Simulation summary

compound, space group, case, theory, remark, result
hexagonal Cs₃OsO₆, #194, -, HSE06, -, calculated direct gap Eg^dir 2.47 eV
orthorhombic Sr₂FeAlO₅, #46, -, r2SCAN+U, -, calculated direct gap Eg^dir 2.30 eV
tetragonal BeIn₂O₄, #139, no spin, r²SCAN, -, calculated direct gap Eg^dir 1.39 eV
monoclinic InIrS₃, #12, no spin, r2SCAN+rVV10, -, calculated direct gap Eg^dir 0.71 eV
monoclinic CdGaTe₂I, #8, -, HSE06, -, calculated direct gap Eg^dir 1.97 eV; calculated band gap with SOC 1.69 eV
monoclinic Mg₃(BO₃)(CO₃)(OH), #8, -, HSE06, -, calculated direct gap Eg^dir 7.04 eV; density ρ 2.87 g/cm3; E_compound − E_competing phases 59 meV/atom
tetragonal Ru₂TeO₆, #136, -, HSE06, -, calculated direct gap Eg^dir 1.77 eV; density ρ 7.23 g/cm3
monoclinic Sr₂ZnSiS₅, #14, -, r²SCAN, -, calculated direct gap Eg^dir 3.36 eV
Al4Si13O32, P1, -, HSE06, -, calculated direct gap Eg^dir 6.71 eV
cubic LiSr₂IO₆, #225, -, r²SCAN, -, calculated direct gap Eg^dir 3.35 eV
triclinic Ho₂Cr₂O₇, #1, -, r2SCAN+U, 4f levels left out, calculated direct gap Eg^dir 0.82 eV
monoclinic Mn₂Si₅N₈, #4, -, r²SCAN, -, calculated direct gap Eg^dir 1.56 eV